Computed values

* Ga3P2As (P3m1): GW (G₀W₀@PBE) calculated E<sub>g</sub>^dir 1.804 eV